At the PBEsol on HSE06 geometries level, a defect pair of a substitutional Se dopant and Cl in an interstitial position in diamond cubic Si (Fd-3m) (charge 0, spin 1/2, about Cs symmetry, nucleus: Si with 4 Si at 2.35 to 2.36 Å, 4.65 Å from the atom with the most spin, mean of 2 alike) (remark: probably depends on the cell's size; sensitive to the k-mesh; the isotropic part lacks core polarization) shows an A_iso(²⁹Si) of -24.5 MHz and an anisotropic ²⁹Si hyperfine constant b (A∥ = a + 2b) of -0.12 MHz.

At the PBEsol on HSE06 geometries level, a defect pair of a Ga atom occupying a Si lattice site and a Ga atom occupying a Si lattice site in 4H-SiC (P6_3mc) (4H polytype, charge -1, spin 1/2, on the hexagonal site of Si and the hexagonal site of Si, about Cs symmetry, nucleus: Si with 4 C at 1.85 to 1.90 Å, 3.56 Å from the atom with the most spin, mean of 2 alike) (remark: the isotropic part lacks core polarization) shows an A_iso(²⁹Si) of 5.79 MHz and an anisotropic ²⁹Si hyperfine constant b (A∥ = a + 2b) of -0.22 MHz.